First-principles data

CoCuAl2 [Cmme] by DFT (PBEsol) -> resistivity anisotropy ρ_max/ρ_min 1.75, minimum eigenvalue of the electron-phonon resistivity tensor ρe-ph at room temperature 14.09 micro-ohm cm, square-wire resistivity ρ (w = 8 nm, T = 300 K) 59.8 micro-ohm cm
SrRhAl4Si2 [P4/mmm, No. 123] by DFT (PBEsol) -> resistivity anisotropy ρ_max/ρ_min 1.74, minimum eigenvalue of the electron-phonon resistivity tensor ρe-ph at room temperature 20.81 micro-ohm cm, square-wire resistivity ρ (w = 8 nm, T = 300 K) 41.8 micro-ohm cm
Au2PbSb [P-6m2, No. 187] by DFT (PBEsol) -> resistivity anisotropy ρ_max/ρ_min 1.63, minimum eigenvalue of the electron-phonon resistivity tensor ρe-ph at room temperature 16.34 micro-ohm cm, square-wire resistivity ρ (w = 8 nm, T = 300 K) 29.7 micro-ohm cm, electron mean free time in the Drude model at room temperature 7.0 fs, DFT-PBEsol intraband plasma frequency 6.08 eV, electron-phonon resistivity at 77 K in the Ziman approximation 4.30 micro-ohm cm
D019 Mg3Sn by DFT (PBEsol) -> resistivity anisotropy ρ_max/ρ_min 1.32, minimum eigenvalue of the electron-phonon resistivity tensor ρe-ph at room temperature 13.19 micro-ohm cm, square-wire resistivity ρ (w = 8 nm, T = 300 K) 22.4 micro-ohm cm, phonon-limited resistivity–density product at room temperature 56.4 μΩ cm g/cm³